defect complex of an oxygen vacancy and an added hydrogen atom near the a-SiO2/a-InGaZnO4 heterointerface (model 2), distance from interface 2 into the amorphous SiO2: 0.5 Å
functional: r2SCAN
remark: one site in one model; includes a wider rearrangement of the stack; not checked against measurements
H dissociation energy to interstitial H 5.0 Å into a-SiO2, EF at the CBM of a-InGaZnO4: 1.12 eV